Calculated properties

- TaNiAs [Pnma]: derived from the RPA on formation and cohesion (on r2SCAN's orbitals) heat of formation per weight by the RPA 0.418 kJ/g